Nb₄SiBi₂ [I4/mcm]
functional: r²SCAN
mean atomic volume: 20 A^3/atom

C14 ReBe₂
functional: r²SCAN
width of the hyperbolic region: 0.00 eV
average interband dielectric loss factor ε″ over the 800–2500 nm band: 38

C₁₇H₁₅BrO₂ [P2₁]
functional: HSE
computed direct band gap: 2.72 eV
computed fundamental gap including spin–orbit effects: 2.72 eV

Mg3Sb [I4/mmm]
functional: r²SCAN
perceptual lightness L*: 83
a*: 0.00
color parameter b*: 2
C* (CIELAB color): 2

Ti₂Ru₃As₂ [R3m]
functional: r²SCAN
closest Ru–As contact distance: 2.52 Å
closest Ti–Ru contact distance: 2.52 Å

La3NiRh2In2Sn [Amm2]
functional: r²SCAN
bulk modulus B: 89 GPa

monoclinic InPO₄·2H₂O
functional: r2SCAN + spin-orbit coupling
spin splitting of the valence band: 0.00 meV
valence-band spin-splitting constant: 0.00 eV Å
spin-splitting energy ΔE (CB): 0.00 meV
linear spin-splitting coefficient of the conduction band: 0.00 eV Å

C24H20CdN10O6 [P-1]
functional: r2SCAN + spin-orbit coupling
spin splitting of the valence band: 0.00 meV
valence-band spin-splitting constant: 0.00 eV Å
spin-splitting energy ΔE (CB): 0.00 meV
linear spin-splitting coefficient of the conduction band: 0.00 eV Å

Pr₂Pd₂Pb [P4/mbm]
functional: r²SCAN
main component V_zz of the EFG tensor at Pd: 12.0 ×10²¹ V/m²
EFG asymmetry (Pd): 0.02
absolute value of the nuclear quadrupole coupling constant of palladium: 192 MHz
highest-frequency Pd NQR line: 57.6 MHz
main component V_zz of the EFG tensor at Pb: 17.4 ×10²¹ V/m²
EFG asymmetry (Pb): 0.00

WMn2Ni9 [P4/mmm]
functional: r²SCAN
logarithmic derivative of the magnetic moment with respect to volume: 0.58
hydrostatic bulk modulus: 208 GPa

Ba₄HfIr₃O₁₂ [R3̄m]
functional: r²SCAN
plasma frequency: 0.95 eV
rms electron group velocity at E_F: 1.26 ×10⁵ m/s
figure of merit ρ_0λ: 71.9 ×10⁻¹⁶ Ω m²
lowest Drude plasma frequency: 0.86 eV
ω_p,max: 1.11 eV
product of bulk resistivity and mean free path (ρ_0λ) along the optimal axis: 57.8 ×10⁻¹⁶ Ω m²

Mg₂AgZn [P4/mmm]
functional: r²SCAN
reflectance (λ = 450 nm): 83 %
reflectance (λ = 550 nm): 85 %
reflectance (λ = 633 nm): 85 %
reflectance (λ = 650 nm): 85 %

Ba₂MgPt₄Sb₃ [P4̄m2], 121Sb Mössbauer resonance
functional: r²SCAN
average isomer shift relative to InSb: 1.33 mm/s

YPt3Si2 [C2/m]
functional: r²SCAN
closest Pt–Si contact distance: 2.33 Å
closest Y–Si contact distance: 3.01 Å
closest Y–Pt contact distance: 3.03 Å

Hf₂CuGe₄ [Cmcm]
functional: r²SCAN
unscreened plasma energy of the conduction electrons: 3.71 eV
smallest principal Drude plasma energy ħω_p: 2.34 eV
lowest-energy plasmon: 18.52 eV
opaque-surface solar absorptance α_sol: 41 %
visible light transmission (VLT) through a 10 nm film: 19 %
width of the hyperbolic region: 0.00 eV

Au₃SiP₇ [P2₁/m]
functional: r²SCAN
elastic constant C44: 43.1 GPa
elastic constant C55: 35.4 GPa
elastic constant C66: 68.1 GPa
elastic constant C15: 15.0 GPa
elastic constant C25: -13.3 GPa
elastic constant C35: 2.5 GPa